First-principles data

amorphous Sn24.5Si3.3Al3W2.3O66.9; r2SCAN with HSE06's shift (remark: a learned potential made the glass); calculated Tauc gap: 2.967 eV; refractive index at 633 nm: 1.962